We ran optB88-vdW on Pt2Si3C3Sn2 (P3m1) and found that its calculated Eg is 0.0 eV.